formula  space group  functional  elastic constant C44 [GPa]  Poisson's ratio (Hill average)  longitudinal speed of sound in a polycrystal [km/s]  transverse speed of sound in a polycrystal [km/s]  elastic Debye temperature [K]
LaAgSi  I-4m2  MACE-MPA-0 (machine-learned potential)  27.13  0.323  4.211  2.154  249.3
HfP2Zr3  I4mm  MACE-MPA-0 (machine-learned potential)  79.74  0.312  5.929  3.096  393.5